Simulation summary

Compound; Space group; Case; Method; Result
NaLiSb2Se4; Pmm2; 1 + 1 superlattice; MACE-MPA-0 (machine-learned potential); max. Γ phonon freq. (computed cell) 230.5 cm⁻¹
ReMoSSeTe2; P3m1; 1 + 1 superlattice; rev-vdW-DF2; "mass density 8.256 g cm⁻³; mean nearest-neighbour distance 2.558 Å; a-axis length 3.367 Å; c-axis lattice parameter 13.29 Å; average distance between Mo and its 6 nearest neighbours 2.630 Å; average distance between Re and its 6 nearest neighbours 2.579 Å"